Simulation summary

wurtzite GaN, defect pair of a Ga vacancy and a Sc-on-Ga substitution, charge -1, spin 1, about Cs symmetry, nucleus: Ga with 4 N at 1.92 to 1.95 Å, 1.92 Å from the atom with the most spin, mean of 2 alike by HSE (remark: the isotropic part lacks core polarization) -> principal value of A(⁶⁹Ga) closest to zero -50.7 MHz, middle principal value of A(⁶⁹Ga) by magnitude -51.9 MHz, ⁶⁹Ga A-tensor eigenvalue of largest magnitude -52.4 MHz